- clean NiSi(010) slab (Miller indices referred to the Pnma cell with b shortest), surface Si atom (bonded to 4 Ni and Si, and to Si of the adsorbate; 0.2 Å above the adsorbate-free surface's top heavy atom; one of 2 alike) beside reacted SiCl2 (split into ClSi (on Ni and Si) and Cl (on Si)), coverage 0.89 per nm²: r2SCAN+rVV10 (remark: the thin slab distorts; the surface is metastable, as it has a lower form; other products may be lower) Si-Ni bond length (min) 2.27 Å, distance from Si to its farthest bonded Ni neighbor 2.47 Å, r(Si-Si) 2.55 Å, Si–Si_ads bond length 2.39 Å
- clean (1̄11) facet of m-ZrO₂, reaction Zr* + Hacac(g) → Zr(acac)* + H* (on O) at a top Zr atom (originally bonded to 6 O), 1.33 nm² cell: rev-vdW-DF2//r2SCAN+rVV10 (remark: not checked against measurements) energy change on ligand uptake -2.25 eV
- bare β-Si3N4(0001), etch step *NH + HBr(g) → Br (on 1 Si) + *NH-H (HBr splitting its H-Br bond; once the site has reacted with 1 HBr), 1.50 nm² cell: r2SCAN+rVV10 (remark: the surface is metastable, as it has a lower form; charges from the smooth valence density) total Bader charge of the gas-derived atoms at the transition state 0.03 e, total Bader charge Q of the gas-derived atoms in the adsorbed-product structure -0.19 e
- clean Ru(0001), tricarbonyl(2,3-dimethylbutadiene)ruthenium adsorbed, 1.01 nm² cell: optB88-vdW//r2SCAN+rVV10 (remark: not checked against measurements) ΔE_ads for the molecularly adsorbed state (negative = stable) -3.22 eV
- 0.5 ML O(3-fold hollow)/Mo(110)-(2×1), S atom (in C6H13S; bonded to C, and to 3 Mo of the surface) of reacted HexSH (split into C6H13S (on Mo) and H (on Mo)), coverage 0.89 per nm²: r2SCAN on r2SCAN+rVV10 geometries (remark: other products may be lower) ground-state q_Bader(S) -0.50 e, S Bader charge (core-hole state, incl. hole charge) -0.42 e, Bader electrons gained by the adsorbate upon core-hole creation (overestimates the charge transfer) 0.78
- elementary step TiBr₃* → TiBr₂* + Br* over the silicon-terminated (021) facet of C49-phase TiSi₂ (axis convention a < c < b): rev-vdW-DF2 (remark: this method puts whole depositions too far uphill; the surface itself rearranges) reaction energy with each species adsorbed separately -0.20 eV
- a-In–Ga–Zn–O with cation ratio In:Ga:Zn = 2:1:3, Zn atom (bonded to 4 O; 3.90 Å from the defect) at an O vacancy holding one H (charge -1; as H on metal; the missing O was bonded to 2 In, 1 Ga and 1 Zn; nearest metals In at 2.1 Å, Zn at 2.1 Å, Ga at 2.1 Å, In at 2.2 Å and Zn at 3.3 Å): HSE06 on r2SCAN geometries (remark: such values missed their lab check; a learned potential made the glass; metals trap two of the electrons, and in HSE06 such forms are almost never as stable as charge +1; includes a lasting rearrangement of the glass) ⁶⁷Zn quadrupole coupling constant (C_Q) 27.6 MHz
- LuAgSi (space group P-62m), r2SCAN structure: r2SCAN + Boltzmann transport with a constant mean free path (remark: this method missed its lab check; the bands' parts of the mean Hall coefficient nearly cancel, so unequal scattering could change even its sign; so anisotropic that a polycrystal's value can lie far from the mean) ordinary RH at 295 K (H ∥ a, low-field limit, negative if electron-like) -35.2 ×10⁻¹⁰ m³/C, low-field ordinary Hall coefficient RH at 295 K for B ∥ c 62.0 ×10⁻¹⁰ m³/C, direction-averaged ordinary low-field Hall coefficient RH at 295 K (negative for electrons) -2.82 ×10⁻¹⁰ m³/C
- InGaZnO₄ with an amorphous structure, In atom (bonded to 5 O; 3.64 Å from the defect) at an O vacancy holding one H (charge +1; as H on metal; the missing O was bonded to 1 In, 1 Ga and 1 Zn; nearest metals Ga at 2.0 Å, In at 2.3 Å, Zn at 2.5 Å, Ga at 2.8 Å and Ga at 3.2 Å): r²SCAN (remark: not checked against measurements; a learned potential made the glass; without the cell's charged background, about 0.2 eV higher per unit of positive charge; with the core hole its sign may differ) initial-state In 1s core-level shift (CLS) from the mean In binding energy in the defect-free film 0.17 eV, initial-state indium 1s core-electron binding energy minus that of the same atom without the defect 0.06 eV
- LuSi (space group Cmcm), interstitial C: LAK + defect scattering theory (remark: not checked against measurements) Tr(Δρ0)/(3c) (c → 0) 40.2 μΩ cm per at.%
- 4H-silicon carbide (space group #186), oxygen–nitrogen complex (Oᵢ–N(C)), in its lowest form at each charge: DD-r2SCAN (remark: not checked against measurements) lowest eigenvalue of the elastic dipole tensor in charge state +1, with the Fermi level at the VBM (positive for lattice expansion) -4.0 eV, elastic dipole P_mid (intermediate eigenvalue, positive for outward expansion of the crystal), charge +1, EF = VBM 4.0 eV, maximum principal elastic dipole, charge +1, EF − E_VBM = 0 (positive for expansion) 30.2 eV
- H₂S on amorphous HfO₂ with 6.7 OH/nm², coverage 0.84 per nm², intact: ωB97M-V//r2SCAN+rVV10 (remark: not checked against measurements; one small patch, and a learned potential made the glass) ΔE_ads (negative means binding) -0.65 eV
- clean GaP(001)-2×4 with mixed dimers, reaction As4(g) → As4* (adsorption of a growth species), 2.36 nm² cell: r2SCAN+rVV10 (remark: its k-points omit Γ, so the gap may be too wide) theoretical gap of the thin slab with its surface states (before adsorption) 1.48 eV, theoretical gap of the thin slab with its surface states (with the molecule adsorbed) 1.29 eV
- single O dopant replacing a host atom 2.3 Å under the Pt(111) surface, O relaxes off the site: r2SCAN+rVV10 on rescaled rev-vdW-DF2 geometries (remark: the same calculation in rev-vdW-DF2 missed its lab check on pure metals; metastable, as the impurity lies over 1 eV lower away from the site) E_sub (O from H₂O(g) − H₂(g), Pt to Pt(s)) 3.26 eV, segregation energy ΔE_seg referenced to a like site 4.6 Å beneath the surface (negative values favour this site) -0.09 eV
- dissociative electron attachment to gas-phase WF₄Cl₂ yielding WF₃Cl₂⁻ + F: r2SCAN-D4//ωB97X-D3(BJ) (remark: not checked against measurements) Eth (thermochemical, 0 K) 2.11 eV
- Co (space group P63/mmc), free-standing 1.39 nm thick (0001) film, 7 atomic layers, 300 K, current along [11-20]: RPBE on rescaled PBEsol geometries (remark: not checked against measurements) Sharvin conductance per unit width with EF shifted by -0.2 eV 19.4 G₀/nm, Sharvin conductance per unit width with EF shifted by -0.1 eV 20.6 G₀/nm, Sharvin conductance per unit width with EF shifted by +0.1 eV 20.1 G₀/nm, Sharvin conductance per unit width with EF shifted by +0.2 eV 21.3 G₀/nm
- Ge-substituted Pca2₁ ZrO₂, 6.25% of cation sites, (111) film at +2% biaxial strain, one quasi-random Zr30Ge2O64 cell, lowest unconstrained path found for polarization reversal in 32 formula units: r2SCAN+rVV10 (remark: the polar phase is strongly distorted) volume per cation site (TS) 34.42 Å3, theoretical E_gap (at the transition state) 4.39 eV
- C diffusion along the coincidence interface of Rh(111) with β-Si3N4(0001), matched at 25:3 surface cells, rotated by 30°, Si3N4 strained by 2% and 2%: RPBE (remark: the same calculation in r2SCAN missed its lab check; an idealized interface) relative energy of substitutional C, referenced to the most stable C state there 0.45 eV, interstitial C energy relative to the most stable C site there 0.00 eV
- zinc-blende SiGe, platinum at the silicon position (Pt(Si)), an ordered alloy, net spin 1 μB at charge -1 and 0 μB at charge -2: HSE06 (remark: the same atoms are lower as another defect; the spin is unsure) charge-state transition level (2−/−) referenced to the VBM 1.08 eV, charge-state transition level (2−/−) under the CBM 0.01 eV
- thermal ALD of Al3Sc on Al/Sc-terminated Al3Sc(111) from ScCp2Cl, then AlI3, then H2, doses: 10 Pa for 2 s then 100 Pa for 10 s then 100 Pa for 10 s, with 5 s purges: a mean-field microkinetic model on r2SCAN+rVV10//rev-vdW-DF2 (worse than guessing on published processes) (remark: this model missed its lab check; the model has no sink for the precursor's carbon, so any that stays limits growth; etching, with solid C favoured; that may be false, as this functional puts deposition too far uphill) net areal density of Al atoms added per cycle at 400 °C -1.5 atoms/nm², net areal density of Sc atoms added per cycle at 400 °C -0.51 atoms/nm²
- the aqueous cleavage of the Zr-O bond of Zr(OH)3-OSi(OH)3 (a cluster model of a silicate of Zr) by H3PO4, 3 further explicit waters, etchant at 1 mol/L, a path on which the metal first binds the new group: ωB97M-V/C-PCM//B3LYP-D4 (remark: this method missed its lab check; the change with temperature is unreliable; the metal has fewer neighbors than in many solids, so may react far more easily than its film; the metal may hold too few waters; ωB97M-V's barriers on metals are below measured ones; forms with a further bridge, which can be much lower, were left out) log10 k (Eyring, per bond, k in s⁻¹, 80 °C, 1 M etchant) 4.3, log10 k (Eyring, per bond, k in s⁻¹, 160 °C, 1 M etchant) 5.8
- WC (space group P-6m2), Ag migration by the vacancy mechanism, on W's site, paired with a vacancy of W: RPBE on r2SCAN geometries (remark: not checked against measurements; activation energies built on it missed their lab check) activation energy for migration within the (001) plane 3.93 eV, upper bound on the migration barrier for three-dimensional diffusion 4.32 eV, energy of the highest solute–vacancy exchange transition state above the lowest-energy solute–vacancy pair 2.56 eV
- hydroxylated (101) face of α-cristobalite (SiO₂) bearing 4.9 Q³ silanols per nm², etch step (*O)3SiF + HF(g) + MeOH(g) → (*O)2SiF2 + *OH + CH3OH(g) (HF breaking the Si-O back bond, with MeOH as the proton's relay), 1.63 nm² cell: r2SCAN+rVV10 change in supercell dipole along the outward surface normal, from the pre-reaction surface to the post-reaction surface free of gaseous products -0.20 e Å
- a-In–Ga–Zn–O with cation ratio In:Ga:Zn = 4:2:3, mean spectrum of 8 random O atoms, defect-free, quenched sample 3, 1 eV broadening, energy scale calibrated to ZnO's measured peak: r2SCAN with a full core hole (remark: such values missed their lab check; a learned potential made the glass) leading-edge position of the O K-edge XAS at σ_abs = 0.25 Mb 532.05 eV, E_centroid (O K-edge XAS, 528–548 eV) 538.51 eV, X-ray energy at which the O K-edge absorption has its only peak 534.5 eV